Simulation summary

We ran transition-state theory on optB88-vdW//r2SCAN+rVV10 on tetraisopropoxohafnium adsorbed on a full inhibitor layer of butanethiol (bound by BuSH → C4H9S* + ½ H2; 6.1 per nm²), less one molecule per cell, on clean (110) surface of tungsten (A = 1.48 nm² per cell) (remark: not checked against measurements; the reference layer relaxed to a lower form; with estimated vibrations) and found that its log10 k_des (k_des in s⁻¹) for desorption of the intact molecule at 150 °C is 8.7, its log10 k_des (k_des in s⁻¹) for desorption of the intact molecule at 250 °C is 10.9 and its log10 k_des (k_des in s⁻¹) for desorption of the intact molecule at 350 °C is 12.3.
We ran transition-state theory on r2SCAN+rVV10 on the reaction RuO4 → RuO3* + O* at a full inhibitor layer of 1-octanethiol (bound by OctSH → C8H17S* + ½ H2; 5.7 per nm²) on clean (0001) surface of ruthenium (1.57 nm² supercell, gas pressure 10 Pa) (remark: not checked against measurements; from a constrained structure, not a true saddle; the adsorbed precursor is ionized, so this holds only at about one per cell; the inhibitors move aside, over an unknown barrier; the rate leaves out the wait in a deeper state, so may be far too fast; the top may be a constrained point on the way into the layer; with estimated vibrations) and found that its Arrhenius activation energy of the reaction from the adsorbed state at 250 °C is 0.64 eV, its log₁₀ of the Arrhenius prefactor for the surface reaction starting from the adsorbed state, in s⁻¹, at 250 °C is 12.1 and its lg(k/s⁻¹) for the reaction starting from the adsorbed state, 250 °C is 5.9.
When the reaction [CH3O]* + Mo(cht)(CO)3 → [CH3O]Mo(cht)(CO)2* + CO (Mo(cht)(CO)3 = tricarbonyl(cycloheptatriene)molybdenum) at a full inhibitor layer of trimethoxy(propyl)silane (bound by Si(nPr)(OMe)3 → SiC5H13O2* + CH3O*; 1.7 per nm²), less one molecule per cell, on clean (100) surface of TiN (1.78 nm² supercell, gas pressure 10 Pa) is calculated with transition-state theory on rev-vdW-DF2//r2SCAN+rVV10 (remark: not checked against measurements; a spectator ligand has slipped on or left its metal; an unconfirmed saddle; the separated products may be too high; with estimated vibrations), the log₁₀ of the net reaction rate per surface site (s⁻¹) at 150 °C, side reactions ignored is -6.4, the log₁₀ of the net reaction rate per surface site (s⁻¹) at 250 °C, side reactions ignored is -4.3 and the log₁₀ of the net reaction rate per surface site (s⁻¹) at 350 °C, side reactions ignored is -3.5.
When the reaction C7H5O2* + H* → PhCOOH at a full inhibitor layer of benzoic acid (bound by PhCOOH + OH* → C7H5O2* + H2O; 3.4 per nm²) on a-SiO₂ with a surface OH coverage of 4.1 per nm² (A = 1.45 nm² per cell) is calculated with optB88-vdW//r2SCAN+rVV10 (remark: r2SCAN+rVV10 missed its lab check on layers' densities and losses; an unconfirmed saddle; one patch of a glass that a learned potential made; the slab has a lower form), the activation energy (E_act) is 0.74 eV and the largest barrier from any local minimum along the path is 0.78 eV.
When the reaction C4H11O3Si* + H2 → Si(nBu)(OH)3 + H* at a full inhibitor layer of butyltrihydroxysilane (bound by Si(nBu)(OH)3 → SiC4H11O3* + ½ H2; 5.4 per nm²) on clean (111) surface of copper (A = 1.48 nm² per cell) is calculated with r2SCAN+rVV10 (remark: this method missed its lab check on layers' densities and losses; the reference surface relaxed to a lower form; the saddle may be that of another motion; the top comes before the co-reactant splits), the ΔETS (vs. separated reactants) is 1.14 eV and the largest barrier from any local minimum along the path is 0.98 eV.
We ran transition-state theory on optB88-vdW//r2SCAN+rVV10 on the reaction HfCl4 → HfCl3* + Cl* at a full inhibitor layer of butanoic acid (bound by nPrCOOH + OH* → C4H7O2* + H2O; 5.0 per nm²) on a-HfO₂ with a surface OH coverage of 6.7 per nm² (1.19 nm² supercell, gas pressure 10 Pa) (remark: not checked against measurements; from a constrained structure, not a true saddle; one patch of a glass that a learned potential made; the inhibitors move aside, over an unknown barrier; the top may be a constrained point on the way into the layer; the top of the way in, as none of the reaction's own was located; with estimated vibrations) and found that its Arrhenius activation energy of the reaction from the adsorbed state at 250 °C is 1.50 eV, its lg(k/s⁻¹) for the reaction starting from the adsorbed state, 250 °C is -3.0 and its base-10 logarithm of the per-site forward rate in s⁻¹ at 250 °C, assuming no reverse reaction is -10.5.